Computed values

Task: estimate the r²SCAN result for the (10-11) facet of Pr2Rh3Ge (#166).
Answer: specific surface energy 1.39 J m⁻²

Q: What does r²SCAN give for the (0001) facet of Zr4Zn3 (#191)?
A: The specific surface energy is 1.75 J m⁻².

Task: estimate the r²SCAN result for the (111) facet of Sc2CuSi3 (#69).
Answer: specific surface energy 1.17 J m⁻²

Task: estimate the r²SCAN result for the (100) surface of Ca3Ga2O6 (I4/mmm).
Answer: specific surface energy 0.99 J m⁻²

Task: estimate the r²SCAN result for the (110) facet of CaIrSi2 (#63).
Answer: specific surface energy 1.18 J m⁻²

Q: What does r²SCAN give for the (10-10) surface of Hf5GaSn3 (P63/mcm)?
A: The specific surface energy is 1.50 J m⁻².

Q: What does r²SCAN give for the (011) facet of Gd2Al3 (#43)?
A: The specific surface energy is 1.22 J m⁻².

Task: estimate the r²SCAN result for the (301) surface of TaPd8 (I4/mmm).
Answer: specific surface energy 1.70 J m⁻²